First-principles data

DFT (PBEsol) run on Al6C5 in C2/m finished: mean Al-site bond distance (CN = 5) = 2.109 Å